{"compound": "Co2PdNi2", "space_group": "R-3m", "system": "+2% biaxial strain in the (0001) plane", "method": "DFT (PBEsol)", "volume per atom [A^3/atom]": 12}
{"compound": "Al5AsN2P2", "space_group": "Cm", "method": "DFT (PBE)", "heat of formation [eV atom⁻¹]": -0.7}
{"compound": "ε-LiO5V2", "method": "PBE+D3(BJ)", "lattice constant a [Å]": 3.590, "b lattice parameter [Å]": 11.26, "lattice parameter c [Å]": 4.615, "calculated density [g cm⁻³]": 3.362, "average nearest-neighbor distance ⟨dNN⟩ [Å]": 1.772}
{"compound": "B4VW", "space_group": "P-6m2", "method": "PET-OMat-S (machine-learned potential)", "heat of formation [eV atom⁻¹]": -0.5}
{"compound": "MgSn5O6", "system": "sheet", "method": "HSE06@PBE", "calculated min. direct gap [eV]": 3.685}
{"compound": "La4N2Se3", "space_group": "Pnnm", "system": "cell parameters taken from La4N2S3", "method": "r2SCAN+D3(BJ)-ATM", "lowest ω_opt(Γ) (< 0 if imaginary) [cm⁻¹]": 27.97}
{"compound": "MnP2Ti", "space_group": "P-3m1", "method": "PET-OMat-S (machine-learned potential)", "G_Hill [GPa]": 83.80, "aggregate Young's modulus Y (VRH) [GPa]": 205.6, "elastic constant C11 [GPa]": 183.8, "elastic constant C12 [GPa]": 60.49, "elastic constant C13 [GPa]": 104.4, "elastic constant C33 [GPa]": 268.2}
{"compound": "N8Si3Zr3", "space_group": "R3", "system": "-1.2% isotropic strain within the (0001) plane", "method": "DFT (PBEsol)", "strain energy Es [meV/atom]": 3.577, "mean in-plane normal stress in the tension-positive convention [GPa]": -4.178}
{"compound": "AlF6LiZn", "space_group": "P312", "method": "PW91", "mh* (harmonic average over directions) [mₑ]": 2.342, "G_Hill [GPa]": 41.24, "aggregate Young's modulus Y (VRH) [GPa]": 106.5, "elastic constant C11 [GPa]": 139.4, "elastic constant C12 [GPa]": 56.21}
{"compound": "N2OTaTi", "space_group": "Fmmm", "method": "DFT-LDA", "calculated E_gap [eV]": 0.0}
{"compound": "CoGe6NiRu", "space_group": "Imm2", "method": "PW91", "remark": "doubtful: it includes the strain energy of another functional's geometry", "heat of formation [eV atom⁻¹]": -0.1}
{"compound": "As2GaIn2Sb", "space_group": "P-3m1", "system": "-1.6% isotropic strain within the (0001) plane", "method": "WC", "calculated E_gap [eV]": 0.0}
{"compound": "AgH8Li3N4", "space_group": "I-4", "system": "+3% isotropic strain within the (001) plane", "method": "DFT (PBEsol)", "electron band mass [mₑ]": 0.51}
{"compound": "Bi2SeTe2", "system": "sheet", "method": "r2SCAN meta-GGA", "calculated min. direct gap [eV]": 1.595}
{"compound": "AuSbSeTe", "space_group": "R3m", "method": "DFT (PBE)", "remark": "doubtful: it includes the strain energy of another functional's geometry", "heat of formation [eV atom⁻¹]": 0.0}
{"compound": "NiSe", "system": "sheet, +4% biaxial strain in its plane", "method": "DFT (PBEsol)", "electron work function [eV]": 4.6}